Simulation summary

La5Ni5Cu2 [C2/m]
functional: r2SCAN
copper electric field gradient (Vzz): 6.63 ×10²¹ V/m²
η of the EFG at Cu: 0.34
Cu NQCC (absolute value): 35.3 MHz
highest NQR transition frequency for Cu: 18.0 MHz

Y3Ga8Al3 [Immm]
functional: r2SCAN
hyperbolic spectral bandwidth Δ(ħω): 0.00 eV
mean ε2 over 800–2500 nm (interband only, no Drude term): 65

Ga₃Co₆Fe [P2₁/m, No. 11]
functional: r2SCAN
volume magnetization μ0M: 1.13 T
electron spin polarisation at εF: 25 %

UBi₃Tl₃Se₈ [R3̄m, No. 166]
functional: r²SCAN+rVV10
number of electrons in occupied 6d states per U atom: 2.3
number of electrons in occupied 5f states per U atom: 2.9
DOS-weighted average of E − E_VBM over occupied U 5f states: -0.52 eV
number of electrons in occupied 4p states per Se atom: 4.5
DOS-weighted average of E − E_VBM over occupied Se 4p states: -2.34 eV

Pu2Al3Ge [R-3m]
functional: r2SCAN
N(EF) including spin-orbit coupling: 0.83 per eV per atom

Rb2CdNpO6 [Fm-3m]
functional: r2SCAN
Fermi-level density of states: 0.46 per eV per atom

HgRb₂B₉Se₉ [P1̄, No. 2]
functional: r2SCAN
C44: 5.1 GPa
C55: 9.5 GPa
C66: 5.2 GPa
C14: 2.7 GPa
C15: -0.9 GPa
C16: 1.0 GPa

Pt₄Pd₃Zr₂ [C2/m, No. 12]
functional: r2SCAN
zirconium electric field gradient (Vzz): -3.74 ×10²¹ V/m²
η of the EFG at Zr: 0.15
Zr NQCC (absolute value): 15.9 MHz
highest NQR transition frequency for Zr: 4.76 MHz

AgNa₂RbO₂ [Pnnm, No. 58]
functional: r2SCAN
hole effective mass along the c axis: 7.1 m_e
effective mass of holes in the a direction: 7.5 m_e
hole mass along the b-axis: 23 m_e

Fe₉Mo₂Nb [R3̄m, No. 166]
functional: r2SCAN
niobium electric field gradient (Vzz): 7.62 ×10²¹ V/m²
η of the EFG at Nb: 0.00
Nb NQCC (absolute value): 59.0 MHz
highest NQR transition frequency for Nb: 9.83 MHz
molybdenum electric field gradient (Vzz): 3.52 ×10²¹ V/m²
η of the EFG at Mo: 0.00

Al₃Ga₄AgCa₂ [P4̄m2, No. 115]
functional: r2SCAN
number of electrons in occupied 3p states per Al atom: 2.3
band center ε_3p − EF of occupied Al states: -3.48 eV

Ga₃MgLa₂ [Fmmm, No. 69]
functional: r2SCAN
volume: 24.9 Å3/atom

Al₆PtLa₂Ge₄ [R3̄m, No. 166]
functional: r2SCAN
modulus of elasticity in shear: 49.5 GPa
modulus of elasticity: 124 GPa
Poisson's ratio ν: 0.25
D_calc: 5.57 g cm⁻³
bulk modulus under hydrostatic loading: 84.4 GPa
Ranganathan–Ostoja-Starzewski anisotropy index: 0.29

Na2YSbSe4 [P2/m]
functional: r²SCAN+rVV10
volume: 25.3 Å3/atom

BiBaAs [C2/m, No. 12]
functional: r²SCAN+rVV10
PDOS(EF) of barium 5d orbitals per eV per atom of Ba: 0.13
PDOS(EF) of bismuth 6s orbitals per eV per atom of Bi: 0.021
PDOS(EF) of bismuth 6p orbitals per eV per atom of Bi: 0.28
PDOS(EF) of arsenic 4s orbitals per eV per atom of As: 0.007
PDOS(EF) of arsenic 4p orbitals per eV per atom of As: 0.17

ZnAg₂Sr [Pnma, No. 62]
functional: r2SCAN
plasma frequency: 4.19 eV
RMS Fermi velocity: 5.75 ×10⁵ m/s
interconnect figure of merit ρλ: 17.2 ×10⁻¹⁶ Ω m²
min. plasma freq.: 3.53 eV
largest principal value of ωp: 5.19 eV
ρλ product along the best axis: 11.5 ×10⁻¹⁶ Ω m²

Mg3Si4O10(O2) [Cc]
functional: r²SCAN+rVV10
dE_g/dP: -5.7 meV/GPa
calculated derivative of the band gap with respect to ln V: 0.27 eV
calculated direct-gap volume deformation potential aV: 0.27 eV
bulk modulus under hydrostatic loading: 46.6 GPa

Am₂PuO₆ [P3̄m1, No. 164]
functional: r²SCAN+U
intensity reflection coefficient at 450 nm: 15 %
intensity reflection coefficient at 550 nm: 11 %
intensity reflection coefficient at 633 nm: 8 %
intensity reflection coefficient at 650 nm: 11 %

Rh₆CoV₂ [Fmmm, No. 69]
functional: r2SCAN
E_form: -0.29 eV atom⁻¹

CuNaTe [P4/nmm, No. 129]
functional: r2SCAN
mean Bader charge on sodium atoms: 0.84 e
mean Bader charge on copper atoms: 0.17 e
mean Bader charge on tellurium atoms: -1.01 e

Sc3Ag3Au2 [P-62m]
functional: r2SCAN
mean Bader charge on scandium atoms: 1.64 e
mean Bader charge on silver atoms: -0.58 e
mean Bader charge on gold atoms: -1.60 e

MgCoSiO4 [Pnma]
functional: r²SCAN+U
compression modulus: 141 GPa

RuFeP₄ [P2/m, No. 10]
functional: r²SCAN+SOC
valence-band spin splitting: 0.00 meV
valence-band spin-splitting coefficient α: 0.00 eV Å
conduction-band spin splitting: 0.00 meV
spin-splitting coefficient αCB: 0.00 eV Å

CuPbRbF₆ [Imma, No. 74]
functional: r2SCAN
hole mass along the b-axis: 1.1 m_e
effective mass of holes in the a direction: 4.5 m_e
hole effective mass along the c axis: 11 m_e